Relaxed structures from a DFT study of a Si vacancy near the interface of SiO2 on Si(001) (model 3)

They can include metastable forms and reference structures, such as a clean host or a free molecule. Learned potentials proposed many of the starting structures, and made any amorphous part.

A periodic cell (H6O69Si132, charge +1, net moment 1 μB), relaxed in HSE06:
207
Lattice="10.8886 0 0 0 10.8886 0 0.5359 0.1607 30.0152" pbc="T T T"
O 2.828 8.213 0.201
O 8.324 2.74 0.295
Si 1.675 7.12 0.639
Si 1.299 1.314 0.744
Si 4.424 4.147 0.655
Si 3.945 9.338 0.659
Si 7.259 1.592 0.805
Si 7.479 7.424 0.827
Si 9.171 9.154 0.802
Si 9.441 3.806 0.87
Si 2.845 5.445 1.892
Si 2.836 0.055 2.001
Si 8.34 5.553 2.015
Si 0.114 8.232 2.011
Si 5.589 8.244 1.986
Si 5.691 2.807 2.088
Si 8.32 0.014 2.153
Si 0.053 2.646 2.21
Si 4.235 1.419 3.345
Si 4.237 6.798 3.312
Si 1.498 4.119 3.353
Si 6.991 4.203 3.44
Si 9.733 6.821 3.415
Si 1.472 9.6 3.386
Si 6.861 9.601 3.435
Si 9.638 1.341 3.589
Si 2.87 2.77 4.714
Si 2.855 8.18 4.685
Si 8.294 8.202 4.715
Si 5.553 0.08 4.778
Si 8.315 2.838 4.847
Si 0.174 5.469 4.78
Si 5.579 5.507 4.769
Si 0.157 10.886 4.843
Si 1.507 1.423 6.107
Si 6.91 1.445 6.124
Si 4.218 4.128 6.097
Si 1.513 6.842 6.119
Si 6.966 6.862 6.125
Si 9.654 9.515 6.126
Si 4.19 9.573 6.073
Si 9.683 4.211 6.223
Si 2.86 0.041 7.439
Si 8.337 0.06 7.448
Si 0.14 2.758 7.487
Si 5.59 2.802 7.478
Si 2.865 5.478 7.47
Si 5.549 8.174 7.457
Si 11.017 8.191 7.501
Si 8.328 5.638 7.626
Si 6.746 9.766 8.656
Si 4.198 1.425 8.763
Si 1.491 4.121 8.819
Si 6.971 4.138 8.84
Si 1.521 9.559 8.786
Si 9.676 1.385 8.851
Si 4.218 6.819 8.855
Si 9.663 7.09 9.096
Si 10.995 10.813 10.149
Si 5.504 0.077 10.21
Si 2.834 2.719 10.185
Si 8.294 2.737 10.195
Si 5.584 5.438 10.19
Si 11.014 5.468 10.206
Si 2.828 8.178 10.178
Si 9.577 9.169 11.136
Si 1.491 1.299 11.497
Si 6.911 1.372 11.545
Si 4.247 4.038 11.531
Si 1.548 6.73 11.548
Si 6.937 6.758 11.548
Si 4.171 9.556 11.53
Si 9.682 4.073 11.552
Si 8.223 10.623 12.599
Si 11.049 2.652 12.835
Si 10.918 8.026 12.751
Si 5.574 8.183 12.794
Si 2.931 5.387 12.9
Si 8.31 5.418 12.911
Si 2.829 10.893 12.937
Si 5.563 2.725 12.975
Si 9.591 1.15 13.91
Si 1.392 9.387 14.067
Si 1.552 3.999 14.206
Si 4.293 6.828 14.193
Si 6.902 9.472 14.198
Si 6.954 4.11 14.32
Si 9.649 6.757 14.3
Si 4.191 1.367 14.362
Si 10.859 10.688 15.343
Si 8.372 2.543 15.377
Si 11.083 5.342 15.543
Si 2.787 8.115 15.457
Si 8.239 8.142 15.615
Si 5.586 10.847 15.618
Si 3.031 2.928 15.741
Si 5.773 5.713 15.652
O 1.012 0.838 16.058
Si 10.066 3.564 16.654
Si 3.99 9.575 16.817
Si 7.261 1.107 16.862
Si 4.204 4.586 16.85
Si 1.767 6.513 16.854
Si 9.378 9.709 16.867
Si 0.786 1.965 17.2
O 2.304 2.55 17.207
Si 6.901 7.101 17.256
O 2.994 5.568 17.379
O 8.331 10.866 17.387
H 3.089 10.544 17.498
H 9.524 3.937 17.971
O 6.764 2.01 18.12
O 5 3.982 18.129
O 1.054 7.174 18.152
O 9.975 8.945 18.181
Si 5.345 8.513 18.364
O 11.156 1.219 18.53
Si 6.307 3.378 18.852
O 7.537 4.441 18.896
O 9.557 6.398 18.925
Si 10.608 7.643 18.921
Si 7.985 5.995 19.133
O 5.929 9.812 19.197
O 4.746 7.498 19.509
Si 10.916 1.221 20.128
O 5.857 3.049 20.347
O 11.04 8.108 20.403
O 9.334 1.17 20.513
O 0.692 2.574 20.67
O 7.734 6.299 20.718
Si 5.64 10.375 20.7
O 0.698 10.746 20.701
O 4.651 0.757 20.765
O 3.273 2.952 21.007
Si 4.559 7.64 21.121
Si 4.724 2.308 21.222
O 7.043 10.854 21.31
O 1.595 4.934 21.434
Si 10.933 9.413 21.355
O 3.042 7.228 21.477
O 4.925 9.171 21.517
Si 8.592 0.221 21.61
Si 1.799 3.316 21.573
O 9.355 9.685 21.605
O 5.532 6.666 21.952
Si 7.022 6.097 22.17
Si 2.332 6.056 22.336
O 6.977 4.541 22.628
O 5.23 2.498 22.747
O 0.783 9.146 22.754
O 8.726 0.902 23.058
O 1.551 2.774 23.07
O 3.477 5.249 23.14
O 1.346 6.697 23.435
O 7.725 6.939 23.363
Si 6.207 3.48 23.589
H 1.977 3.198 23.818
Si 0.664 8.067 23.945
O 10.021 7.751 24.258
O 7.224 2.554 24.428
Si 8.101 1.2 24.507
O 5.334 4.319 24.663
Si 3.935 5.11 24.67
Si 8.587 7.22 24.704
O 7.192 10.816 24.97
O 2.755 4.222 25.349
O 4.096 6.56 25.346
O 1.354 8.644 25.269
O 9.34 1.46 25.512
O 8.741 5.831 25.54
O 7.948 8.368 25.663
O 5.44 8.841 25.77
H 2.83 10.603 25.885
Si 6.889 9.561 25.952
O 0.774 2.703 26.196
Si 4.546 7.659 26.443
Si 2.136 9.435 26.437
Si 10.164 2.247 26.647
Si 2.05 3.579 26.648
O 9.365 3.622 27.001
Si 8.985 5.202 27.009
O 3.229 8.381 27.052
O 3.141 2.638 27.378
O 5.326 4.159 27.456
O 6.938 10.183 27.46
O 1.644 4.783 27.637
O 5.395 6.841 27.569
O 1.086 9.949 27.566
O 10.201 6.031 27.722
O 5.394 1.459 27.794
O 10.347 1.189 27.872
O 7.623 5.394 27.855
Si 4.592 2.836 28.049
Si 6.04 5.463 28.124
Si 6.173 0.238 28.527
Si 0.591 5.538 28.59
Si 11.04 10.788 28.579
O 9.946 9.783 29.247
O 1.39 6.729 29.34
O 5.119 10.206 29.349
H 7.742 7.335 29.41
O 7.227 0.929 29.536
O 4.436 3.143 29.636
O 10.916 4.479 29.664
O 5.788 5.381 29.735
H 2.401 2.45 29.829
O 0.999 0.394 29.863

A periodic cell (H6O69Si132), relaxed in HSE06:
207
Lattice="10.8886 0 0 0 10.8886 0 0.5359 0.1607 30.0152" pbc="T T T"
O 2.824 8.178 0.216
O 8.32 2.702 0.317
Si 4.426 4.121 0.684
Si 1.671 7.087 0.673
Si 3.941 9.299 0.695
Si 1.3 1.276 0.784
Si 7.253 1.558 0.84
Si 9.173 9.114 0.828
Si 9.438 3.766 0.899
Si 7.473 7.383 0.865
Si 2.843 5.416 1.922
Si 8.341 5.514 2.048
Si 5.576 8.202 2.03
Si 2.828 10.896 2.045
Si 5.684 2.773 2.12
Si 0.123 8.203 2.053
Si 0.044 2.6 2.244
Si 8.305 10.848 2.174
Si 4.233 1.376 3.382
Si 1.493 4.086 3.375
Si 4.205 6.768 3.374
Si 9.726 6.797 3.445
Si 6.988 4.17 3.474
Si 1.493 9.549 3.46
Si 6.849 9.558 3.476
Si 9.635 1.26 3.605
Si 2.861 2.735 4.732
Si 5.536 0.027 4.823
Si 8.297 2.744 4.835
Si 0.176 5.448 4.797
Si 5.569 5.486 4.804
Si 2.863 8.148 4.819
Si 8.286 8.166 4.761
Si 0.149 10.823 4.896
Si 1.526 1.363 6.128
Si 4.195 4.106 6.112
Si 9.699 4.099 6.149
Si 6.905 1.381 6.154
Si 1.429 6.826 6.226
Si 6.95 6.835 6.176
Si 4.28 9.505 6.221
Si 9.62 9.484 6.202
Si 8.316 0.051 7.506
Si 0.183 2.75 7.469
Si 5.524 2.716 7.46
Si 8.275 5.415 7.5
Si 2.881 5.492 7.496
Si 2.83 10.847 7.487
Si 10.821 8.094 7.67
Si 5.765 8.234 7.669
Si 4.195 1.343 8.795
Si 9.689 1.425 8.815
Si 6.907 4.033 8.801
Si 1.522 4.103 8.818
Si 1.425 9.504 8.832
Si 4.268 6.841 8.859
Si 9.351 6.72 9.134
Si 7.246 9.627 9.133
Si 5.588 0.071 10.189
Si 2.871 2.718 10.171
Si 8.286 2.731 10.195
Si 5.621 5.427 10.158
Si 10.992 5.392 10.189
Si 2.836 8.185 10.174
Si 10.977 10.897 10.158
Si 9.287 9.547 11.114
Si 7.271 6.746 11.191
Si 1.529 1.321 11.495
Si 4.224 4.104 11.514
Si 1.447 6.799 11.491
Si 4.237 9.559 11.492
Si 6.837 1.469 11.577
Si 9.709 4.018 11.569
Si 10.749 8.143 12.596
Si 5.775 8.165 12.579
Si 8.187 10.86 12.731
Si 8.328 5.42 12.844
Si 2.89 5.478 12.839
Si 11.099 2.662 12.857
Si 2.859 10.885 12.904
Si 5.508 2.812 12.99
Si 9.609 1.279 14.009
Si 4.381 6.894 14.033
Si 1.327 9.422 13.966
Si 1.579 4.059 14.182
Si 9.629 6.813 14.222
Si 6.888 9.5 14.153
Si 4.173 1.393 14.349
Si 6.947 4.177 14.293
Si 2.811 8.151 15.304
Si 10.87 10.726 15.342
Si 8.361 2.662 15.429
Si 11.08 5.406 15.476
Si 5.762 5.779 15.594
Si 8.233 8.183 15.575
Si 5.569 10.863 15.588
Si 3.035 2.968 15.725
O 1.034 0.842 16.093
Si 10.09 3.653 16.664
Si 7.243 1.151 16.835
Si 4.204 4.647 16.799
Si 1.78 6.574 16.752
Si 3.962 9.583 16.757
Si 9.365 9.749 16.835
Si 0.789 2.013 17.186
O 2.305 2.605 17.198
Si 6.901 7.135 17.22
O 2.988 5.627 17.325
O 8.326 10.918 17.355
H 3.049 10.52 17.464
H 9.662 4.051 18.016
O 1.05 7.266 18.036
O 6.715 2.027 18.109
O 5.013 4.065 18.087
O 9.939 8.995 18.171
Si 5.324 8.523 18.314
O 11.147 1.297 18.533
Si 6.296 3.422 18.814
O 7.551 4.459 18.864
O 9.569 6.438 18.893
Si 10.616 7.688 18.856
Si 7.996 6.019 19.096
O 5.896 9.832 19.15
O 4.741 7.513 19.482
Si 10.907 1.255 20.124
O 5.829 3.11 20.312
O 11.081 8.132 20.34
O 9.326 1.19 20.518
O 4.658 0.787 20.725
O 0.67 2.596 20.708
O 7.755 6.299 20.696
Si 5.63 10.393 20.652
O 0.693 10.772 20.68
O 3.259 2.961 21.005
Si 4.57 7.657 21.093
Si 4.723 2.336 21.189
Si 10.938 9.422 21.306
O 7.039 10.851 21.268
O 1.596 4.949 21.453
O 3.06 7.231 21.474
O 4.914 9.195 21.482
O 9.354 9.674 21.544
Si 8.585 0.208 21.585
Si 1.795 3.331 21.59
O 5.557 6.699 21.929
Si 7.041 6.109 22.146
Si 2.348 6.071 22.343
O 6.977 4.556 22.618
O 5.241 2.508 22.713
O 0.767 9.15 22.717
O 8.713 0.842 23.057
O 1.566 2.789 23.09
O 3.487 5.256 23.15
O 7.753 6.936 23.35
O 1.367 6.723 23.439
Si 6.213 3.48 23.568
H 1.993 3.216 23.837
Si 0.671 8.094 23.93
O 10.035 7.765 24.271
O 7.234 2.543 24.392
Si 8.096 1.181 24.5
O 5.336 4.295 24.658
Si 3.94 5.094 24.68
Si 8.599 7.221 24.703
O 7.174 10.815 24.992
O 1.374 8.701 25.233
O 2.756 4.209 25.359
O 4.107 6.539 25.36
O 9.339 1.45 25.499
O 8.757 5.835 25.545
O 7.943 8.366 25.656
O 5.435 8.823 25.796
H 2.858 10.612 25.948
Si 6.881 9.552 25.97
O 0.773 2.683 26.205
Si 4.541 7.638 26.465
Si 2.139 9.438 26.45
Si 10.158 2.227 26.648
Si 2.048 3.562 26.66
O 9.359 3.605 26.99
Si 8.985 5.19 27.013
O 3.21 8.354 27.051
O 3.14 2.621 27.385
O 5.325 4.133 27.467
O 6.932 10.165 27.48
O 1.635 4.762 27.65
O 5.381 6.817 27.593
O 1.069 9.928 27.568
O 10.199 6.005 27.742
O 5.38 1.43 27.82
O 7.614 5.379 27.843
O 10.33 1.159 27.865
Si 4.588 2.814 28.069
Si 6.036 5.437 28.142
Si 6.163 0.211 28.559
Si 0.584 5.505 28.619
Si 11.03 10.767 28.594
O 9.948 9.757 29.27
O 1.382 6.693 29.371
H 7.728 7.298 29.448
O 5.116 10.17 29.377
O 7.218 0.907 29.558
O 4.428 3.131 29.65
O 10.905 4.435 29.678
O 5.798 5.346 29.751
O 1.002 0.39 29.857
H 2.43 2.413 29.887

A periodic cell (H6O69Si132, charge -1, net moment 1 μB), relaxed in HSE06:
207
Lattice="10.8886 0 0 0 10.8886 0 0.5359 0.1607 30.0152" pbc="T T T"
O 2.855 8.217 0.204
O 8.347 2.743 0.305
Si 4.457 4.155 0.683
Si 1.704 7.125 0.666
Si 3.971 9.339 0.688
Si 1.334 1.324 0.768
Si 7.283 1.597 0.835
Si 9.212 9.162 0.838
Si 9.461 3.809 0.896
Si 7.52 7.433 0.856
Si 2.879 5.453 1.916
Si 2.863 0.058 2.028
Si 8.374 5.56 2.045
Si 0.157 8.239 2.047
Si 5.626 8.253 2.009
Si 5.72 2.815 2.119
Si 8.343 0.016 2.179
Si 0.076 2.645 2.227
Si 4.279 6.808 3.339
Si 4.264 1.421 3.379
Si 1.529 4.119 3.369
Si 9.766 6.831 3.447
Si 1.522 9.598 3.433
Si 7.026 4.213 3.473
Si 6.887 9.61 3.474
Si 9.666 1.338 3.61
Si 2.897 2.776 4.74
Si 2.938 8.2 4.736
Si 5.581 0.092 4.823
Si 0.22 5.475 4.798
Si 5.616 5.524 4.805
Si 8.326 8.21 4.753
Si 8.342 2.829 4.866
Si 0.182 10.884 4.87
Si 1.542 1.415 6.129
Si 4.251 4.134 6.121
Si 1.578 6.848 6.125
Si 6.955 1.446 6.168
Si 9.727 4.194 6.22
Si 6.991 6.882 6.176
Si 9.673 9.534 6.169
Si 4.282 9.564 6.171
Si 8.326 0.058 7.501
Si 0.175 2.752 7.503
Si 5.61 2.808 7.507
Si 2.924 5.498 7.503
Si 0.184 8.183 7.485
Si 2.878 10.923 7.476
Si 8.373 5.606 7.605
Si 5.704 8.256 7.592
Si 4.229 1.414 8.794
Si 1.545 4.108 8.821
Si 1.49 9.586 8.825
Si 9.712 1.372 8.859
Si 6.99 4.162 8.864
Si 4.287 6.862 8.876
Si 9.733 7.024 9.025
Si 7.116 9.608 9.01
Si 2.866 2.718 10.19
Si 8.299 2.723 10.194
Si 11.038 5.429 10.174
Si 5.707 5.563 10.24
Si 2.832 8.195 10.176
Si 10.836 10.69 10.213
Si 5.545 10.941 10.168
Si 8.934 8.779 10.885
Si 1.433 1.261 11.422
Si 6.87 1.38 11.543
Si 4.276 4.113 11.502
Si 9.663 4.084 11.545
Si 1.495 6.761 11.52
Si 7.146 6.996 11.53
Si 4.184 9.574 11.524
Si 10.729 8.021 12.622
Si 8.148 10.582 12.571
Si 11.025 2.628 12.79
Si 5.548 8.165 12.8
Si 2.89 5.405 12.874
Si 8.266 5.426 12.903
Si 2.77 10.885 12.892
Si 5.516 2.743 12.963
Si 9.549 1.118 13.852
Si 1.275 9.363 13.956
Si 1.518 3.99 14.161
Si 4.242 6.842 14.178
Si 6.829 9.489 14.212
Si 4.134 1.363 14.327
Si 6.926 4.105 14.296
Si 9.621 6.74 14.287
Si 8.328 2.513 15.329
Si 10.808 10.672 15.298
Si 2.691 8.117 15.397
Si 11.051 5.32 15.519
Si 5.731 5.708 15.628
Si 8.195 8.136 15.589
Si 5.51 10.855 15.628
Si 2.993 2.932 15.704
O 0.974 0.783 16.059
Si 10.02 3.533 16.606
Si 7.219 1.1 16.836
Si 4.167 4.585 16.823
Si 1.728 6.503 16.816
Si 3.898 9.563 16.792
Si 9.329 9.702 16.832
Si 0.748 1.948 17.156
O 2.26 2.542 17.173
Si 6.852 7.106 17.228
O 2.968 5.58 17.366
O 8.285 10.857 17.38
H 3.015 10.499 17.542
H 9.485 3.898 17.931
O 6.748 2.015 18.11
O 4.953 3.974 18.12
O 1.02 7.163 18.129
O 9.945 8.957 18.165
Si 5.285 8.502 18.323
O 11.144 1.242 18.528
Si 6.273 3.382 18.822
O 7.496 4.452 18.893
O 9.519 6.405 18.91
Si 10.575 7.645 18.881
Si 7.94 6.012 19.101
O 5.868 9.806 19.173
O 4.716 7.494 19.505
Si 10.898 1.222 20.111
O 5.833 3.051 20.329
O 11.013 8.102 20.374
O 9.317 1.167 20.508
O 0.667 2.561 20.704
O 7.714 6.308 20.706
Si 5.614 10.367 20.672
O 0.676 10.743 20.686
O 4.632 0.754 20.771
O 3.255 2.944 21.022
Si 4.546 7.639 21.11
Si 4.714 2.309 21.21
Si 10.914 9.403 21.323
O 7.026 10.837 21.28
O 1.581 4.926 21.45
O 3.03 7.225 21.487
O 4.907 9.17 21.514
Si 8.571 0.211 21.59
Si 1.782 3.307 21.586
O 9.339 9.678 21.598
O 5.519 6.673 21.958
Si 7.014 6.105 22.154
Si 2.322 6.053 22.341
O 6.973 4.548 22.62
O 5.229 2.501 22.736
O 0.773 9.136 22.723
O 8.698 0.888 23.044
O 1.546 2.778 23.093
O 3.467 5.248 23.149
O 1.333 6.694 23.439
O 7.722 6.937 23.36
Si 6.206 3.482 23.576
H 1.98 3.208 23.832
Si 0.659 8.076 23.929
O 10.014 7.774 24.252
O 7.225 2.558 24.417
Si 8.104 1.205 24.5
O 5.335 4.316 24.657
Si 3.94 5.114 24.674
Si 8.585 7.226 24.699
O 7.2 10.827 24.988
O 1.36 8.665 25.242
O 4.117 6.567 25.339
O 2.763 4.234 25.365
O 9.358 1.482 25.486
O 8.763 5.843 25.537
O 7.944 8.372 25.66
O 5.443 8.855 25.79
H 2.848 10.599 25.885
Si 6.895 9.571 25.972
O 0.793 2.706 26.211
Si 2.138 9.437 26.43
Si 4.554 7.66 26.451
Si 10.175 2.251 26.644
Si 2.068 3.585 26.67
O 9.376 3.629 26.987
Si 9.007 5.213 27.011
O 3.221 8.37 27.039
O 3.168 2.646 27.385
O 5.352 4.162 27.456
O 1.082 9.954 27.544
O 6.957 10.191 27.475
O 5.403 6.84 27.57
O 1.662 4.788 27.655
O 10.23 6.034 27.716
O 5.413 1.461 27.802
O 7.64 5.41 27.843
O 10.342 1.18 27.853
Si 4.62 2.842 28.065
Si 6.06 5.466 28.136
Si 6.192 0.244 28.555
Si 0.608 5.544 28.614
Si 11.06 10.799 28.585
O 9.986 9.797 29.273
O 1.411 6.733 29.358
H 7.787 7.347 29.435
O 5.139 10.207 29.361
O 7.247 0.944 29.549
O 4.472 3.157 29.644
O 10.916 4.478 29.663
O 5.818 5.383 29.739
O 1.058 0.436 29.818
H 2.449 2.477 29.878

A periodic cell (H6O69Si132, charge -2), relaxed in HSE06:
207
Lattice="10.8886 0 0 0 10.8886 0 0.5359 0.1607 30.0152" pbc="T T T"
O 2.855 8.218 0.203
O 8.346 2.743 0.306
Si 4.457 4.157 0.694
Si 1.705 7.126 0.677
Si 3.97 9.34 0.698
Si 1.336 1.327 0.777
Si 7.282 1.599 0.845
Si 9.214 9.165 0.846
Si 9.459 3.809 0.905
Si 7.521 7.436 0.862
Si 2.88 5.455 1.926
Si 2.861 0.058 2.038
Si 5.627 8.255 2.018
Si 5.72 2.818 2.129
Si 8.375 5.563 2.052
Si 0.157 8.241 2.055
Si 8.342 0.017 2.186
Si 0.074 2.644 2.236
Si 4.264 1.421 3.389
Si 1.527 4.12 3.378
Si 4.28 6.812 3.35
Si 1.52 9.599 3.445
Si 7.028 4.217 3.482
Si 9.765 6.835 3.458
Si 6.888 9.611 3.485
Si 9.663 1.337 3.621
Si 2.896 2.777 4.748
Si 2.938 8.203 4.748
Si 5.581 0.094 4.833
Si 0.219 5.479 4.807
Si 5.621 5.53 4.818
Si 8.326 8.213 4.769
Si 8.343 2.832 4.875
Si 0.176 10.881 4.885
Si 1.539 1.414 6.139
Si 4.251 4.137 6.128
Si 1.573 6.858 6.137
Si 6.962 1.444 6.177
Si 9.724 4.199 6.229
Si 6.993 6.888 6.198
Si 9.668 9.534 6.196
Si 4.287 9.562 6.184
Si 8.307 0.052 7.524
Si 0.171 2.754 7.508
Si 5.609 2.808 7.509
Si 2.921 5.501 7.506
Si 0.175 8.171 7.51
Si 2.875 10.92 7.483
Si 8.387 5.615 7.622
Si 5.714 8.276 7.613
Si 4.225 1.417 8.8
Si 1.545 4.107 8.826
Si 1.482 9.591 8.836
Si 9.714 1.37 8.865
Si 6.993 4.162 8.863
Si 4.286 6.87 8.875
Si 9.719 7.037 9.076
Si 7.14 9.589 9.069
Si 5.546 0.061 10.15
Si 2.87 2.725 10.183
Si 8.296 2.72 10.199
Si 11.049 5.431 10.163
Si 5.697 5.556 10.237
Si 2.827 8.193 10.184
Si 10.838 10.701 10.234
Si 8.847 8.727 10.831
Si 1.443 1.271 11.415
Si 4.275 4.112 11.506
Si 9.671 4.086 11.536
Si 1.494 6.76 11.537
Si 7.128 6.981 11.529
Si 4.187 9.583 11.514
Si 6.865 1.378 11.553
Si 8.154 10.557 12.52
Si 10.699 8.034 12.57
Si 11.024 2.625 12.787
Si 5.548 8.174 12.798
Si 2.892 5.407 12.868
Si 8.28 5.43 12.9
Si 2.766 10.88 12.889
Si 5.518 2.743 12.955
Si 9.538 1.101 13.826
Si 1.261 9.343 13.931
Si 1.518 3.991 14.158
Si 4.242 6.845 14.173
Si 6.836 9.506 14.198
Si 4.135 1.361 14.322
Si 6.932 4.104 14.285
Si 9.646 6.748 14.273
Si 8.33 2.502 15.311
Si 10.806 10.663 15.275
Si 2.684 8.118 15.387
Si 11.047 5.317 15.52
Si 5.734 5.704 15.618
Si 8.199 8.136 15.567
Si 5.509 10.85 15.625
Si 2.993 2.928 15.694
O 0.971 0.765 16.056
Si 10.018 3.523 16.595
Si 7.221 1.097 16.825
Si 4.168 4.583 16.811
Si 1.73 6.497 16.807
Si 3.893 9.56 16.787
Si 9.328 9.699 16.812
Si 0.747 1.94 17.139
O 2.259 2.533 17.165
Si 6.856 7.109 17.212
O 2.973 5.577 17.366
O 8.289 10.855 17.377
H 3.016 10.483 17.561
H 9.487 3.875 17.928
O 6.758 2.014 18.108
O 4.954 3.971 18.114
O 1.026 7.156 18.131
O 9.947 8.956 18.155
Si 5.288 8.499 18.308
O 11.152 1.244 18.526
Si 6.276 3.381 18.809
O 7.495 4.455 18.899
O 9.52 6.404 18.912
Si 10.576 7.644 18.866
Si 7.938 6.018 19.088
O 5.872 9.799 19.173
O 4.721 7.494 19.504
Si 10.899 1.223 20.102
O 5.833 3.049 20.321
O 11.012 8.102 20.366
O 9.317 1.167 20.505
O 0.663 2.558 20.713
O 7.715 6.314 20.702
Si 5.615 10.363 20.665
O 0.674 10.744 20.686
O 4.632 0.75 20.771
O 3.255 2.941 21.022
Si 4.55 7.64 21.104
Si 4.717 2.307 21.199
Si 10.911 9.401 21.312
O 7.024 10.839 21.283
O 1.582 4.924 21.45
O 3.034 7.226 21.488
O 4.909 9.17 21.516
Si 8.571 0.21 21.584
Si 1.783 3.305 21.585
O 9.337 9.677 21.595
O 5.519 6.674 21.96
Si 7.016 6.108 22.146
Si 2.324 6.053 22.337
O 6.974 4.551 22.618
O 5.231 2.502 22.729
O 0.77 9.135 22.715
O 8.7 0.886 23.041
O 1.552 2.783 23.096
O 3.466 5.249 23.15
O 1.333 6.694 23.435
O 7.723 6.936 23.359
Si 6.206 3.483 23.568
H 1.981 3.226 23.832
Si 0.659 8.078 23.922
O 10.015 7.776 24.252
O 7.225 2.558 24.41
Si 8.106 1.206 24.495
O 5.334 4.313 24.652
Si 3.941 5.114 24.674
Si 8.585 7.228 24.698
O 7.202 10.829 24.988
O 1.363 8.668 25.233
O 4.123 6.568 25.336
O 2.763 4.239 25.368
O 9.36 1.487 25.48
O 8.766 5.846 25.538
O 7.944 8.375 25.659
O 5.444 8.856 25.792
H 2.85 10.598 25.884
Si 6.896 9.574 25.975
O 0.795 2.71 26.211
Si 2.136 9.437 26.427
Si 4.556 7.66 26.452
Si 10.176 2.253 26.643
Si 2.07 3.588 26.674
O 9.376 3.631 26.982
Si 9.01 5.216 27.013
O 3.22 8.368 27.033
O 3.171 2.649 27.384
O 5.354 4.163 27.455
O 1.077 9.954 27.536
O 6.955 10.195 27.477
O 5.404 6.839 27.569
O 1.661 4.791 27.656
O 10.233 6.035 27.716
O 10.34 1.177 27.847
O 5.412 1.461 27.803
O 7.64 5.411 27.839
Si 4.622 2.844 28.071
Si 6.06 5.466 28.141
Si 6.191 0.246 28.563
Si 0.608 5.545 28.623
Si 11.062 10.8 28.587
O 9.99 9.8 29.275
O 1.412 6.733 29.362
H 7.787 7.353 29.439
O 5.137 10.207 29.362
O 7.247 0.95 29.549
O 4.475 3.162 29.645
O 10.911 4.475 29.662
O 5.818 5.383 29.74
O 1.072 0.447 29.803
H 2.453 2.485 29.892
